compound & symmetry & system & theory & remark & result \\
\hline
triclinic Na$_{2}$Ba$_{2}$UO$_{2}$S$_{4}$ & P$\bar{1}$, #2 & - & HSE06 & - & theoretical largest energy gap near the Fermi level 2.592 eV; theoretical occupied-unoccupied gap 2.592 eV \\
monoclinic Ga$_{3}$Al$_{2}$As$_{4}$Sb & C2, #5 & - & GW (G0W0@r2SCAN) & - & theoretical band-gap energy 1.51 eV \\
ZrPd8 & Immm & - & PET-MAD-S 1.6 (machine-learned potential) & - & atomic volume 15.6 Å^3/atom \\
monoclinic Zr$_{4}$ZnO$_{2}$ & P2$_{1}$/m, #11 & neutral Zr$_{Zn}$ center, cell size N$_{atoms}$ = 28 & r2SCAN & - & DOS within ~0.4 eV of E$_{F}$ 0.486 states/eV per atom \\
monoclinic AuAsTe$_{4}$(010) surface & C2/m, #12 & d$_{slab}$ = 8.4 Å & r2SCAN+SOC & - & DOS within ~0.2 eV of E$_{F}$ 0.427 states/eV per atom \\
CaCuO2 & P4/mmm & Ru substituting for Cu, 1 in 8 & HSE06 & doubtful: differences from other cells or methods may come from unequal k-meshes, smearings or other settings & largest atomic spin magnetic moment 1.844 μ_B \\
In3Al2P5 & C2 & (100) surface, 13.5 Å film & r2SCAN & - & electron affinity (EA) 4.12 eV \\
hexagonal Sc$_{6}$MoAs$_{2}$ & P$\bar{6}$2m, #189 & - & PET-OMAD-S (machine-learned potential) & - & atomic volume 19.8 Å^3/atom \\
monoclinic MgMoF$_{6}$ & C2/m, #12 & two-dimensional crystal, 1L nanosheet & r2SCAN+D3(BJ) & - & ionisation energy 6.58 eV \\
rhombohedral Ti$_{5}$C$_{4}$N & R$\bar{3}$m, #166 & Cl$_{C}$ center (site 2 of 2), on 1 of 16 sublattice sites & BLYP & - & DOS within ~0.4 eV of E$_{F}$ 0.292 states/eV per atom \\
Ga2Al3Sb5 & Cm & - & HSE06 & - & average distance d$_{avg}$ from Sb to the 4 nearest atoms 2.667 Å \\
rhombohedral In$_{2}$CoNiSb$_{2}$ & R3m, #160 & - & HSE06 & doubtful: it includes the strain energy of another functional's geometry & enthalpy of formation -0.08 eV atom⁻¹ \\
monoclinic Pt$_{7}$Ag$_{5}$ & C2/m, #12 & - & MACE-MPA-0 (machine-learned potential) & - & enthalpy of formation -0.01 eV atom⁻¹ \\
tetragonal Sr$_{2}$Rh$_{4}$InAs$_{3}$ & P$\bar{4}$m2, #115 & - & r2SCAN & - & DOS within ~0.4 eV of E$_{F}$ 0.566 states/eV per atom \\
trigonal Pd$_{2}$Au$_{3}$In$_{3}$ & P31m, #157 & neutral Au$_{Pd}$ center, cell size N$_{atoms}$ = 24 & PBEsol & - & DOS within ~0.4 eV of E$_{F}$ 0.252 states/eV per atom \\
tetragonal LaIrRhSnP(100) surface & P4/nmm, #129 & d$_{slab}$ = 4.1 Å & LDA & - & DOS within ~0.2 eV of E$_{F}$ 0.634 states/eV per atom \\